crystal & symmetry & method & E$_{f}$ [eV per atom] \\
\hline
Ga$_{2}$Al$_{3}$P$_{3}$Se$_{3}$ & Pmc2$_{1}$ & r²SCANh & -0.79 \\